First-principles data

gas-phase reaction La(NCO)3 → La(NCO)2 + NCO / a collision-limit estimate on PBE0-D3(BJ) (remark: not checked against measurements) / log10 of an upper bound on the high-pressure rate constant in s⁻¹ (200 °C) -36.8 / log10 of an upper bound on the high-pressure rate constant in s⁻¹ (300 °C) -27.1 / log10 of an upper bound on the high-pressure rate constant in s⁻¹ (400 °C) -20.3
gas-phase reaction AlF3(SMe2) → AlF3 + Me2S / a collision-limit estimate on PBE0-D3(BJ) (remark: not checked against measurements) / log10 of an upper bound on the high-pressure rate constant in s⁻¹ (200 °C) 3.3 / log10 of an upper bound on the high-pressure rate constant in s⁻¹ (300 °C) 5.8 / log10 of an upper bound on the high-pressure rate constant in s⁻¹ (400 °C) 7.5
the gas-phase reaction Ta(vinyl)Cl4 → TaCl4 + vinyl / a collision-limit estimate on ωB97M-V//PBE0-D3(BJ) (remark: not checked against measurements) / log10 of an upper bound on the high-pressure rate constant in s⁻¹ (200 °C) -9.0 / log10 of an upper bound on the high-pressure rate constant in s⁻¹ (300 °C) -4.2 / log10 of an upper bound on the high-pressure rate constant in s⁻¹ (400 °C) -0.8
gas-phase reaction Te(NEt2)2 → Te(NEt2) + NEt2 / a collision-limit estimate on r2SCAN-D4//PBE0-D3(BJ) (remark: not checked against measurements) / log10 of an upper bound on the high-pressure rate constant in s⁻¹ (200 °C) 4.9 / log10 of an upper bound on the high-pressure rate constant in s⁻¹ (300 °C) 7.6 / log10 of an upper bound on the high-pressure rate constant in s⁻¹ (400 °C) 9.4
gas-phase reaction ZnCl(OCH2CF3) → ZnCl + OCH2CF3 / a collision-limit estimate on PBE0-D3(BJ) (remark: not checked against measurements) / log10 of an upper bound on the high-pressure rate constant in s⁻¹ (200 °C) -19.0 / log10 of an upper bound on the high-pressure rate constant in s⁻¹ (300 °C) -12.4 / log10 of an upper bound on the high-pressure rate constant in s⁻¹ (400 °C) -7.8
the gas-phase reaction [B(SiH3)3]2 → 2 B(SiH3)3 / a collision-limit estimate on ωB97M-V//PBE0-D3(BJ) (remark: not checked against measurements) / log10 of an upper bound on the high-pressure rate constant in s⁻¹ (200 °C) -3.0 / log10 of an upper bound on the high-pressure rate constant in s⁻¹ (300 °C) 1.3 / log10 of an upper bound on the high-pressure rate constant in s⁻¹ (400 °C) 4.2
gas-phase reaction Hf(OMe)4(SMe2) → Hf(OMe)4 + Me2S / a collision-limit estimate on ωB97M(2)//PBE0-D3(BJ) (remark: not checked against measurements) / log10 of an upper bound on the high-pressure rate constant in s⁻¹ (200 °C) 12.8
the gas-phase reaction Ru(allyl)2(cod) → Ru(allyl)(cod) + allyl, cod: 1,5-cyclooctadiene / a collision-limit estimate on CCSD(T)//PBE0-D3(BJ) (remark: not checked against measurements; the program warned about an electronic state) / log10 of an upper bound on the high-pressure rate constant in s⁻¹ (200 °C) -8.6 / log10 of an upper bound on the high-pressure rate constant in s⁻¹ (300 °C) -3.4 / log10 of an upper bound on the high-pressure rate constant in s⁻¹ (400 °C) 0.3